With r²SCAN, we obtain for an O atom (bonded to 3 In and 1 Ga; 2.94 Å from the defect) at an O vacancy (charge 0; the missing O was bonded to 3 In and 1 Zn; nearest metals In at 1.7 Å, In at 2.1 Å, Zn at 2.3 Å, In at 2.4 Å and Zn at 3.3 Å) in amorphous In-Ga-Zn-O (In:Ga:Zn = 4:1:1) (remark: such values missed their lab check; a learned potential made the glass; it may ionize in a larger cell) a quadrupole coupling C_Q of ¹⁷O of -2.81 MHz and a field-gradient asymmetry η of 0.51.
Calculations on the reaction O-[C6H15Si]* + MoO2Cl2 → O-MoOCl2(O[C6H15Si])* at a full inhibitor layer of butyl(dimethylamino)dimethylsilane (bound by SiMe2(nBu)(NMe2) + H* → SiC6H15* + C2H7N; 2.7 per nm²), less one molecule per cell, on amorphous Al2O3 with 7.2 OH per nm² (1.11 nm² cell) with optB88-vdW//r²SCAN+rVV10 (remark: not checked against measurements; an unconfirmed saddle; one patch of a glass that a learned potential made; the reference layer relaxed to a lower form; the slab has a lower form) yield a transition-state energy (relative to the separated reactants) of 0.23 eV and an activation barrier (from the adsorbed state) of 1.21 eV.